With PBEsol, we obtain for HfZrB4 (P6/mmm) a bulk modulus of 256 GPa.
With HSE06, we obtain for Al3 Ir2 Pd1 (P4/mmm, #123) a density of states within about 0.2 eV of the Fermi level of 0.140 states/eV per atom.
Calculations on In1 Pd3 (Pm-3m, #221) (+1% axial strain in the [001] direction) with PET-OMAD-S (machine-learned potential) (remark: without LO-TO splitting) yield a highest zone-center phonon of 202 cm⁻¹.
With r2SCAN, we obtain for C3 Ge1 Sn1 Ta3 (Amm2, #38) a density of 9.494 g/cm³, a mean distance to the nearest neighbour of 2.163 Å, a lattice constant a of 3.459 Å, a lattice constant b of 7.421 Å, a lattice constant c of 10.50 Å and a mean distance from the Ta site to its first shell of neighbours of 2.091 Å.